Simulation summary

With r²SCAN, we obtain for hexagonal ordered ScSe0.5S0.5 [P63/mmc] (spin-orbit: if heavy) a phonon-limited resistivity at 300 K along the best direction in r2SCAN, with any correction for spin-orbit coupling of 33.63 μΩ cm, a ratio of the highest to the lowest resistivity by direction in r2SCAN, with any correction for spin-orbit coupling of 2.89, a phonon-limited resistivity at 77 K by Ziman's formula in r2SCAN, with any correction for spin-orbit coupling of 5.10 μΩ cm, a rise of the phonon-limited resistivity with temperature at 300 K in r2SCAN, with any correction for spin-orbit coupling of 0.380 % per K, a Drude lifetime of the electrons at 300 K in r2SCAN, with any correction for spin-orbit coupling of 16.9 fs and a plasma energy in r2SCAN, with any correction for spin-orbit coupling of 2.59 eV.
With r²SCAN, we obtain for tetragonal LiTi4N4 [I4/mmm] (spin-orbit: if heavy) a phonon-limited resistivity at 300 K along the best direction in r2SCAN, with any correction for spin-orbit coupling of 22.99 μΩ cm, a ratio of the highest to the lowest resistivity by direction in r2SCAN, with any correction for spin-orbit coupling of 2.82, a phonon-limited resistivity at 77 K by Ziman's formula in r2SCAN, with any correction for spin-orbit coupling of 1.75 μΩ cm, a rise of the phonon-limited resistivity with temperature at 300 K in r2SCAN, with any correction for spin-orbit coupling of 0.462 % per K, a Drude lifetime of the electrons at 300 K in r2SCAN, with any correction for spin-orbit coupling of 5.8 fs and a plasma energy in r2SCAN, with any correction for spin-orbit coupling of 5.35 eV.
Calculations on tetragonal ScTi4C4O [I4/m] (spin-orbit: if heavy) with r²SCAN yield a phonon-limited resistivity at 300 K along the best direction in r2SCAN, with any correction for spin-orbit coupling of 11.80 μΩ cm, a ratio of the highest to the lowest resistivity by direction in r2SCAN, with any correction for spin-orbit coupling of 1.72, a phonon-limited resistivity at 77 K by Ziman's formula in r2SCAN, with any correction for spin-orbit coupling of 0.67 μΩ cm, a rise of the phonon-limited resistivity with temperature at 300 K of 0.529 % per K, a Drude lifetime of the electrons at 300 K in r2SCAN, with any correction for spin-orbit coupling of 19.4 fs and a plasma energy in r2SCAN, with any correction for spin-orbit coupling of 3.92 eV.
Calculations on hexagonal YTi3B8 [P6/mmm] (spin-orbit: if heavy) with r²SCAN yield a phonon-limited resistivity at 300 K along the best direction in r2SCAN, with any correction for spin-orbit coupling of 7.79 μΩ cm, a ratio of the highest to the lowest resistivity by direction in r2SCAN, with any correction for spin-orbit coupling of 1.64, a phonon-limited resistivity at 77 K by Ziman's formula of 0.39 μΩ cm, a rise of the phonon-limited resistivity with temperature at 300 K in r2SCAN, with any correction for spin-orbit coupling of 0.511 % per K, a Drude lifetime of the electrons at 300 K in r2SCAN, with any correction for spin-orbit coupling of 32.1 fs and a plasma energy in r2SCAN, with any correction for spin-orbit coupling of 4.13 eV.
With r²SCAN, we obtain for Sc2TcNi [Fm-3m] (spin-orbit: if heavy) a phonon-limited resistivity at 300 K along the best direction in r2SCAN, with any correction for spin-orbit coupling of 8.38 μΩ cm, a ratio of the highest to the lowest resistivity by direction in r2SCAN, with any correction for spin-orbit coupling of 1.00, a phonon-limited resistivity at 77 K by Ziman's formula of 1.16 μΩ cm, a rise of the phonon-limited resistivity with temperature at 300 K in r2SCAN, with any correction for spin-orbit coupling of 0.370 % per K, a Drude lifetime of the electrons at 300 K in r2SCAN, with any correction for spin-orbit coupling of 18.0 fs and a plasma energy in r2SCAN, with any correction for spin-orbit coupling of 5.70 eV.
With r²SCAN, we obtain for Sc4O5 [I4/m] (spin-orbit: if heavy) a phonon-limited resistivity at 300 K along the best direction in r2SCAN, with any correction for spin-orbit coupling of 21.27 μΩ cm, a ratio of the highest to the lowest resistivity by direction in r2SCAN, with any correction for spin-orbit coupling of 1.77, a phonon-limited resistivity at 77 K by Ziman's formula in r2SCAN, with any correction for spin-orbit coupling of 1.43 μΩ cm, a rise of the phonon-limited resistivity with temperature at 300 K in r2SCAN, with any correction for spin-orbit coupling of 0.460 % per K, a Drude lifetime of the electrons at 300 K in r2SCAN, with any correction for spin-orbit coupling of 9.1 fs and a plasma energy in r2SCAN, with any correction for spin-orbit coupling of 4.23 eV.
Calculations on LiCuBe6Al [P3m1] with r²SCAN yield a phonon-limited resistivity at 300 K along the best direction in r2SCAN, with any correction for spin-orbit coupling of 12.16 μΩ cm.
Calculations on Pd2AgZn [P4/mmm] (spin-orbit: if heavy) with r²SCAN yield a phonon-limited resistivity at 300 K along the best direction in r2SCAN, with any correction for spin-orbit coupling of 2.74 μΩ cm, a ratio of the highest to the lowest resistivity by direction in r2SCAN, with any correction for spin-orbit coupling of 1.07, a phonon-limited resistivity at 77 K by Ziman's formula in r2SCAN, with any correction for spin-orbit coupling of 0.50 μΩ cm, a rise of the phonon-limited resistivity with temperature at 300 K in r2SCAN, with any correction for spin-orbit coupling of 0.353 % per K, a Drude lifetime of the electrons at 300 K of 40.4 fs and a plasma energy in r2SCAN of 6.58 eV.
Calculations on copper with r²SCAN yield a phonon-limited resistivity at 300 K along the best direction in r2SCAN, with any correction for spin-orbit coupling of 1.69 μΩ cm.
With r²SCAN, we obtain for hexagonal Zr2NbCdB4 [P-6m2] (spin-orbit: if heavy) a phonon-limited resistivity at 300 K along the best direction in r2SCAN, with any correction for spin-orbit coupling of 12.43 μΩ cm, a ratio of the highest to the lowest resistivity by direction in r2SCAN, with any correction for spin-orbit coupling of 4.82, a phonon-limited resistivity at 77 K by Ziman's formula in r2SCAN, with any correction for spin-orbit coupling of 2.20 μΩ cm, a rise of the phonon-limited resistivity with temperature at 300 K in r2SCAN, with any correction for spin-orbit coupling of 0.403 % per K, a Drude lifetime of the electrons at 300 K in r2SCAN, with any correction for spin-orbit coupling of 15.2 fs and a plasma energy in r2SCAN, with any correction for spin-orbit coupling of 4.36 eV.
With r²SCAN, we obtain for orthorhombic ordered YGa0.5Al2.5 [Amm2] (spin-orbit: if heavy) a phonon-limited resistivity at 300 K along the best direction in r2SCAN, with any correction for spin-orbit coupling of 10.16 μΩ cm, a ratio of the highest to the lowest resistivity by direction in r2SCAN, with any correction for spin-orbit coupling of 2.81, a phonon-limited resistivity at 77 K by Ziman's formula of 2.11 μΩ cm, a rise of the phonon-limited resistivity with temperature at 300 K in r2SCAN, with any correction for spin-orbit coupling of 0.384 % per K, a Drude lifetime of the electrons at 300 K in r2SCAN, with any correction for spin-orbit coupling of 15.0 fs and a plasma energy in r2SCAN, with any correction for spin-orbit coupling of 4.35 eV.
With r²SCAN, we obtain for hexagonal Mo5As4Se [P-6m2] (spin-orbit: if heavy) a phonon-limited resistivity at 300 K along the best direction in r2SCAN, with any correction for spin-orbit coupling of 15.74 μΩ cm, a ratio of the highest to the lowest resistivity by direction in r2SCAN, with any correction for spin-orbit coupling of 1.25, a phonon-limited resistivity at 77 K by Ziman's formula in r2SCAN, with any correction for spin-orbit coupling of 2.20 μΩ cm, a rise of the phonon-limited resistivity with temperature at 300 K in r2SCAN, with any correction for spin-orbit coupling of 0.374 % per K, a Drude lifetime of the electrons at 300 K in r2SCAN, with any correction for spin-orbit coupling of 13.3 fs and a plasma energy in r2SCAN, with any correction for spin-orbit coupling of 4.68 eV.
With r²SCAN, we obtain for Sc2Al5Si [P4/mmm] (spin-orbit: if heavy) a phonon-limited resistivity at 300 K along the best direction in r2SCAN, with any correction for spin-orbit coupling of 12.73 μΩ cm, a ratio of the highest to the lowest resistivity by direction in r2SCAN, with any correction for spin-orbit coupling of 1.05, a phonon-limited resistivity at 77 K by Ziman's formula in r2SCAN, with any correction for spin-orbit coupling of 1.23 μΩ cm, a rise of the phonon-limited resistivity with temperature at 300 K in r2SCAN, with any correction for spin-orbit coupling of 0.395 % per K, a Drude lifetime of the electrons at 300 K in r2SCAN, with any correction for spin-orbit coupling of 10.6 fs and a plasma energy in r2SCAN, with any correction for spin-orbit coupling of 5.97 eV.
With r²SCAN, we obtain for rhombohedral CoNiSi4 [R-3m] a phonon-limited resistivity at 300 K along the best direction in r2SCAN, with any correction for spin-orbit coupling of 6.32 μΩ cm.
With r²SCAN, we obtain for trigonal Li5Ga2Al2 [P-3m1] (spin-orbit: if heavy) a phonon-limited resistivity at 300 K along the best direction in r2SCAN, with any correction for spin-orbit coupling of 10.85 μΩ cm, a ratio of the highest to the lowest resistivity by direction in r2SCAN, with any correction for spin-orbit coupling of 1.11, a phonon-limited resistivity at 77 K by Ziman's formula in r2SCAN, with any correction for spin-orbit coupling of 1.43 μΩ cm, a rise of the phonon-limited resistivity with temperature at 300 K in r2SCAN, with any correction for spin-orbit coupling of 0.391 % per K, a Drude lifetime of the electrons at 300 K in r2SCAN, with any correction for spin-orbit coupling of 18.9 fs and a plasma energy in r2SCAN, with any correction for spin-orbit coupling of 4.71 eV.
With r²SCAN, we obtain for monoclinic Ni3Si2 [P21/m] (spin-orbit: if heavy) a phonon-limited resistivity at 300 K along the best direction in r2SCAN, with any correction for spin-orbit coupling of 11.75 μΩ cm, a ratio of the highest to the lowest resistivity by direction in r2SCAN, with any correction for spin-orbit coupling of 2.24, a phonon-limited resistivity at 77 K by Ziman's formula in r2SCAN, with any correction for spin-orbit coupling of 2.17 μΩ cm, a rise of the phonon-limited resistivity with temperature at 300 K in r2SCAN, with any correction for spin-orbit coupling of 0.378 % per K, a Drude lifetime of the electrons at 300 K in r2SCAN, with any correction for spin-orbit coupling of 13.6 fs and a plasma energy in r2SCAN, with any correction for spin-orbit coupling of 4.75 eV.
With r²SCAN, we obtain for trigonal Sc9Mg3O2 [P-3m1] a phonon-limited resistivity at 300 K along the best direction in r2SCAN, with any correction for spin-orbit coupling of 71.67 μΩ cm.
With r²SCAN, we obtain for orthorhombic CaPd [Cmcm] (spin-orbit: if heavy) a phonon-limited resistivity at 300 K along the best direction in r2SCAN, with any correction for spin-orbit coupling of 10.52 μΩ cm, a ratio of the highest to the lowest resistivity by direction in r2SCAN, with any correction for spin-orbit coupling of 2.33, a phonon-limited resistivity at 77 K by Ziman's formula in r2SCAN, with any correction for spin-orbit coupling of 3.07 μΩ cm, a rise of the phonon-limited resistivity with temperature at 300 K in r2SCAN, with any correction for spin-orbit coupling of 0.349 % per K, a Drude lifetime of the electrons at 300 K in r2SCAN, with any correction for spin-orbit coupling of 33.5 fs and a plasma energy in r2SCAN, with any correction for spin-orbit coupling of 3.06 eV.
With r²SCAN, we obtain for hexagonal Cr3C2N [P-62m] (spin-orbit: if heavy) a phonon-limited resistivity at 300 K along the best direction in r2SCAN, with any correction for spin-orbit coupling of 5.22 μΩ cm, a ratio of the highest to the lowest resistivity by direction in r2SCAN, with any correction for spin-orbit coupling of 1.55, a phonon-limited resistivity at 77 K by Ziman's formula in r2SCAN, with any correction for spin-orbit coupling of 0.12 μΩ cm, a rise of the phonon-limited resistivity with temperature at 300 K in r2SCAN, with any correction for spin-orbit coupling of 0.542 % per K, a Drude lifetime of the electrons at 300 K in r2SCAN, with any correction for spin-orbit coupling of 46.1 fs and a plasma energy in r2SCAN, with any correction for spin-orbit coupling of 3.93 eV.
Calculations on hexagonal Zr2GaN [P63/mmc] (spin-orbit: if heavy) with r²SCAN yield a phonon-limited resistivity at 300 K along the best direction in r2SCAN, with any correction for spin-orbit coupling of 27.52 μΩ cm, a ratio of the highest to the lowest resistivity by direction in r2SCAN, with any correction for spin-orbit coupling of 1.19, a phonon-limited resistivity at 77 K by Ziman's formula in r2SCAN, with any correction for spin-orbit coupling of 4.49 μΩ cm, a rise of the phonon-limited resistivity with temperature at 300 K in r2SCAN, with any correction for spin-orbit coupling of 0.378 % per K, a Drude lifetime of the electrons at 300 K in r2SCAN, with any correction for spin-orbit coupling of 10.3 fs and a plasma energy in r2SCAN, with any correction for spin-orbit coupling of 4.04 eV.
Calculations on tetragonal Li3MgCu2GaSi [P-4m2] (spin-orbit: if heavy) with r²SCAN yield a phonon-limited resistivity at 300 K along the best direction in r2SCAN, with any correction for spin-orbit coupling of 7.46 μΩ cm, a ratio of the highest to the lowest resistivity by direction in r2SCAN, with any correction for spin-orbit coupling of 1.19, a phonon-limited resistivity at 77 K by Ziman's formula in r2SCAN, with any correction for spin-orbit coupling of 1.00 μΩ cm, a rise of the phonon-limited resistivity with temperature at 300 K in r2SCAN, with any correction for spin-orbit coupling of 0.389 % per K, a Drude lifetime of the electrons at 300 K in r2SCAN, with any correction for spin-orbit coupling of 16.1 fs and a plasma energy in r2SCAN, with any correction for spin-orbit coupling of 6.20 eV.
With r²SCAN, we obtain for Sc2ZnAl [Fm-3m] (spin-orbit: if heavy) a phonon-limited resistivity at 300 K along the best direction in r2SCAN, with any correction for spin-orbit coupling of 21.28 μΩ cm, a ratio of the highest to the lowest resistivity by direction in r2SCAN, with any correction for spin-orbit coupling of 1.00, a phonon-limited resistivity at 77 K by Ziman's formula of 2.84 μΩ cm, a rise of the phonon-limited resistivity with temperature at 300 K in r2SCAN, with any correction for spin-orbit coupling of 0.375 % per K, a Drude lifetime of the electrons at 300 K in r2SCAN, with any correction for spin-orbit coupling of 17.9 fs and a plasma energy in r2SCAN, with any correction for spin-orbit coupling of 3.58 eV.
With r²SCAN, we obtain for cubic Sc2TcAl [Fm-3m] (spin-orbit: if heavy) a phonon-limited resistivity at 300 K along the best direction in r2SCAN, with any correction for spin-orbit coupling of 14.91 μΩ cm, a ratio of the highest to the lowest resistivity by direction in r2SCAN, with any correction for spin-orbit coupling of 1.00, a phonon-limited resistivity at 77 K by Ziman's formula of 1.94 μΩ cm, a rise of the phonon-limited resistivity with temperature at 300 K in r2SCAN, with any correction for spin-orbit coupling of 0.379 % per K, a Drude lifetime of the electrons at 300 K in r2SCAN, with any correction for spin-orbit coupling of 14.5 fs and a plasma energy in r2SCAN, with any correction for spin-orbit coupling of 4.75 eV.
With r²SCAN, we obtain for beta-MoGe2 [I4/mmm] (spin-orbit: if heavy) a phonon-limited resistivity at 300 K along the best direction in r2SCAN, with any correction for spin-orbit coupling of 19.89 μΩ cm, a ratio of the highest to the lowest resistivity by direction in r2SCAN, with any correction for spin-orbit coupling of 1.67, a phonon-limited resistivity at 77 K by Ziman's formula in r2SCAN, with any correction for spin-orbit coupling of 2.87 μΩ cm, a rise of the phonon-limited resistivity with temperature at 300 K in r2SCAN, with any correction for spin-orbit coupling of 0.384 % per K, a Drude lifetime of the electrons at 300 K in r2SCAN, with any correction for spin-orbit coupling of 38.5 fs and a plasma energy in r2SCAN, with any correction for spin-orbit coupling of 2.17 eV.
With r²SCAN, we obtain for LiZr2ON2 [I4/mmm] (spin-orbit: if heavy) a phonon-limited resistivity at 300 K along the best direction in r2SCAN, with any correction for spin-orbit coupling of 22.29 μΩ cm, a ratio of the highest to the lowest resistivity by direction in r2SCAN, with any correction for spin-orbit coupling of 3.13, a phonon-limited resistivity at 77 K by Ziman's formula in r2SCAN, with any correction for spin-orbit coupling of 2.56 μΩ cm, a rise of the phonon-limited resistivity with temperature at 300 K of 0.434 % per K, a Drude lifetime of the electrons at 300 K in r2SCAN, with any correction for spin-orbit coupling of 6.3 fs and a plasma energy in r2SCAN, with any correction for spin-orbit coupling of 5.20 eV.
Calculations on orthorhombic Ca2Pd2Zn [Immm] (spin-orbit: if heavy) with r²SCAN yield a phonon-limited resistivity at 300 K along the best direction in r2SCAN, with any correction for spin-orbit coupling of 6.34 μΩ cm, a ratio of the highest to the lowest resistivity by direction in r2SCAN, with any correction for spin-orbit coupling of 1.92, a phonon-limited resistivity at 77 K by Ziman's formula in r2SCAN, with any correction for spin-orbit coupling of 1.69 μΩ cm, a rise of the phonon-limited resistivity with temperature at 300 K in r2SCAN, with any correction for spin-orbit coupling of 0.351 % per K, a Drude lifetime of the electrons at 300 K of 19.7 fs and a plasma energy in r2SCAN of 5.22 eV.
Calculations on trigonal Ti2Mo9Tc [P-3m1] (spin-orbit: if heavy) with r²SCAN yield a phonon-limited resistivity at 300 K along the best direction in r2SCAN, with any correction for spin-orbit coupling of 6.90 μΩ cm, a ratio of the highest to the lowest resistivity by direction in r2SCAN, with any correction for spin-orbit coupling of 1.18, a phonon-limited resistivity at 77 K by Ziman's formula of 0.75 μΩ cm, a rise of the phonon-limited resistivity with temperature at 300 K in r2SCAN, with any correction for spin-orbit coupling of 0.385 % per K, a Drude lifetime of the electrons at 300 K in r2SCAN, with any correction for spin-orbit coupling of 17.3 fs and a plasma energy in r2SCAN, with any correction for spin-orbit coupling of 6.25 eV.
With r²SCAN, we obtain for tetragonal Sc5As4Se [I4/m] (spin-orbit: if heavy) a phonon-limited resistivity at 300 K along the best direction in r2SCAN, with any correction for spin-orbit coupling of 16.22 μΩ cm, a ratio of the highest to the lowest resistivity by direction in r2SCAN, with any correction for spin-orbit coupling of 1.05, a phonon-limited resistivity at 77 K by Ziman's formula in r2SCAN, with any correction for spin-orbit coupling of 1.66 μΩ cm, a rise of the phonon-limited resistivity with temperature at 300 K in r2SCAN, with any correction for spin-orbit coupling of 0.389 % per K, a Drude lifetime of the electrons at 300 K in r2SCAN, with any correction for spin-orbit coupling of 23.8 fs and a plasma energy in r2SCAN, with any correction for spin-orbit coupling of 3.50 eV.
Calculations on hexagonal Zr3BeSiB4 [P-6] (spin-orbit: if heavy) with r²SCAN yield a phonon-limited resistivity at 300 K along the best direction in r2SCAN, with any correction for spin-orbit coupling of 11.90 μΩ cm, a ratio of the highest to the lowest resistivity by direction in r2SCAN, with any correction for spin-orbit coupling of 1.25, a phonon-limited resistivity at 77 K by Ziman's formula in r2SCAN, with any correction for spin-orbit coupling of 0.83 μΩ cm, a rise of the phonon-limited resistivity with temperature at 300 K in r2SCAN, with any correction for spin-orbit coupling of 0.472 % per K, a Drude lifetime of the electrons at 300 K of 40.0 fs and a plasma energy in r2SCAN of 3.10 eV.
With r²SCAN, we obtain for orthorhombic ruthenium monosilicide [Pnma] (spin-orbit: if heavy) a phonon-limited resistivity at 300 K along the best direction in r2SCAN, with any correction for spin-orbit coupling of 34.00 μΩ cm, a ratio of the highest to the lowest resistivity by direction in r2SCAN, with any correction for spin-orbit coupling of 1.07, a phonon-limited resistivity at 77 K by Ziman's formula in r2SCAN, with any correction for spin-orbit coupling of 3.66 μΩ cm, a rise of the phonon-limited resistivity with temperature at 300 K in r2SCAN, with any correction for spin-orbit coupling of 0.397 % per K, a Drude lifetime of the electrons at 300 K in r2SCAN, with any correction for spin-orbit coupling of 11.3 fs and a plasma energy in r2SCAN, with any correction for spin-orbit coupling of 3.49 eV.
With r²SCAN, we obtain for tetragonal SrCuGa3 [I4mm] (spin-orbit: if heavy) a phonon-limited resistivity at 300 K along the best direction in r2SCAN, with any correction for spin-orbit coupling of 11.32 μΩ cm, a ratio of the highest to the lowest resistivity by direction in r2SCAN, with any correction for spin-orbit coupling of 1.36, a phonon-limited resistivity at 77 K by Ziman's formula in r2SCAN, with any correction for spin-orbit coupling of 2.25 μΩ cm, a rise of the phonon-limited resistivity with temperature at 300 K in r2SCAN, with any correction for spin-orbit coupling of 0.352 % per K, a Drude lifetime of the electrons at 300 K in r2SCAN, with any correction for spin-orbit coupling of 10.3 fs and a plasma energy in r2SCAN, with any correction for spin-orbit coupling of 6.20 eV.
With r²SCAN, we obtain for CrB-type niobium monoboride (spin-orbit: if heavy) a phonon-limited resistivity at 300 K along the best direction in r2SCAN, with any correction for spin-orbit coupling of 8.37 μΩ cm, a ratio of the highest to the lowest resistivity by direction in r2SCAN, with any correction for spin-orbit coupling of 1.53, a phonon-limited resistivity at 77 K by Ziman's formula of 0.62 μΩ cm, a rise of the phonon-limited resistivity with temperature at 300 K in r2SCAN, with any correction for spin-orbit coupling of 0.455 % per K, a Drude lifetime of the electrons at 300 K in r2SCAN, with any correction for spin-orbit coupling of 21.0 fs and a plasma energy in r2SCAN, with any correction for spin-orbit coupling of 4.90 eV.